Calculated properties

A neutral vanadium antisite on the Au site in V<sub>5</sub>Au (Cmmm) (24-atom supercell) was studied in DFT-HSE06, where its density of states within about 0.4 eV of the Fermi level equals 0.735 states/eV per atom.

A neutral Sb-on-B antisite (site 2 of 2) in InGa2B2Sb5 (Cm) (30-atom cell, from the pure elements) was studied in DFT-HSE06 (remark: doubtful: it includes the strain energy of another functional's geometry), where its defect formation energy equals 0.0 eV.

Within DFT-HSE06, the (11-20) surface of Zr2GaN (R3m) (8.1 Å film) is found to have a calculated band gap of 0.0 eV.

CsRb<sub>3</sub>Zn<sub>2</sub>Sn<sub>2</sub> (Pm) was studied in DFT-r2SCAN, where its lattice constant a equals 6.882 Å, its lattice constant b equals 6.805 Å and its lattice constant c equals 7.359 Å.